DFT results

| Crystal | Theory | Remark | Thermodynamic threshold energy at 0 K [eV] |
|---|---|---|---|
| the gas-phase dissociative ionization e⁻ + CrOBr3 → CrOBr2 + Br⁺ + 2 e⁻ | r2SCAN-D4//ωB97X-D3(BJ) | not checked against measurements | 14.02 |